First-principles data

With MACE-MPA-0 (machine-learned potential), we obtain for Ni2TlAl (P4/mmm) (remark: without LO-TO splitting) a highest-frequency Γ mode without LO–TO splitting of 234 1/cm. With rigid-ion Morse (force field), we obtain for Zn2SnSiO6 (R3) an atomic volume of 10 Å^3/atom. Calculations on silica (Pna2_1) with HSE06@PBE yield a calculated band-gap energy of 7.4 eV. Measurements on SiO2 (amorphous, fused silica) find a band gap of 8.7 eV. Calculations on ordered In0.5Ga0.5As0.5Sb0.5 (Pmm2) (-0.75% biaxial strain in the (010) plane) with DFT (PBEsol) yield an atomic volume of 28 Å^3/atom. With DFT (PBEsol), we obtain for Mg4Ir10CoNiB4 (P4/m) a magnetic moment per atom of 0.1 μB per atom. With SCAN, we obtain for zinc-blende aluminum phosphide (F-43m) an atomic volume of 20 Å^3/atom. With DFT (PBEsol), we obtain for ordered CdSe0.2Te0.8 (R3m) a harmonic average of the effective mass of holes over crystal directions of 0.122 m0. With DFT (PBE), we obtain for platinum (Fm-3m) an elastic constant C44 of 62.19 GPa, a Poisson's ratio (Voigt–Reuss–Hill average) of 0.399, a longitudinal sound velocity vl (polycrystalline) of 3.936 km/s, a shear sound speed (polycrystalline) of 1.613 km/s and a Debye temperature (elastic) of 217.3 K. In experiments on it, the C44 is 76.5 GPa (single crystal, 300 K), the Poisson's ratio is 0.39 (fcc, 293 K), the longitudinal speed of sound is 4152 m/s (polycrystal), the transverse speed of sound is 1730 m/s, or 1.73 km/s (293 K) and the Debye temperature is 240 K (fcc). Calculations on aluminum arsenate (I-4) (-2% uniaxial strain along [001]) with GW (G0W0@PBE) yield a calculated band-gap energy of 7.7 eV. Calculations on ZnNiO2 (R-3m) (on the lattice of CdNiO2) with BLYP yield a maximum atom-resolved spin moment of 1.543 μ_B. Calculations on CdZnPt2F12 (P-1) with DFT (PBEsol) yield an atomic volume of 13 Å^3/atom. Calculations on Hf3NbO8 (P-4m2) with DFT-LDA (remark: doubtful) yield a near-Fermi-level density of states (DOS, window half-width ≈ 0.4 eV) of 0.259 states/eV per atom. Calculations on ordered Hf0.25Zr0.75O2 (C222) with HSE06@PBE yield a calculated band-gap energy of 6.0 eV. With optB88-vdW, we obtain for ordered Sn0.25Ge0.375Si0.375 (Cm) (remark: doubtful: it includes the strain energy of another functional's geometry) a heat of formation of 0.1 eV/atom. With PBE0, we obtain for orthorhombic perovskite rubidium niobate (-2.4% uniaxial strain along [001]) a calculated band-gap energy of 4.1 eV. With DFT-LDA, we obtain for PbSnI4 (R-3m) an atomic volume of 38 Å^3/atom. With DFT (PBE), we obtain for Pb2F2ClBr (P4mm) (+3% uniaxial strain along [100], other dimensions held) (remark: without LO-TO splitting) a highest-frequency Γ mode without LO–TO splitting of 262 1/cm. Calculations on LuIn3 (Pm-3m) with CHGNet 0.3.0 (machine-learned potential) (remark: without LO-TO splitting) yield a highest-frequency Γ mode without LO–TO splitting of 60 1/cm. Calculations on PbGeSi4N8 (Pm) with DFT (PBE) yield a static relative permittivity of 12. With PBE+D4, we obtain for ordered Cd0.125Zn0.875Te (R3m) (-1% biaxial strain in the (0001) plane) a CBM effective mass of 0.08 m0. Calculations on Ta2VC2Si (I4mm) (on the lattice of Ta2NbC2Si) with DFT (PBEsol) yield a calculated band-gap energy of 0.0 eV. With MACE-MPA-0+D3(BJ) (machine-learned potential), we obtain for MgCdZn4O6 (Cm) a frequency of the lowest Γ-point optical mode (negative values denote imaginary frequencies) of 56.43 1/cm. With DFT-LDA, we obtain for B2 RuV (Pm-3m) a near-Fermi-level density of states (DOS, window half-width ≈ 0.2 eV) of 1.508 states/eV per atom, a mean carrier speed at the Fermi energy of 3.161 10⁵ m/s, a VRH shear modulus G of 84.02 GPa, a Young's modulus (Voigt–Reuss–Hill average) of 229.8 GPa, an elastic constant C11 of 363.8 GPa and an elastic constant C12 of 250.6 GPa. Calculations on CuPt-ordered In0.5Ga0.5As (+2.4% biaxial strain in the (0001) plane) with PET-OMat-S (machine-learned potential) yield an atomic volume of 28 Å^3/atom.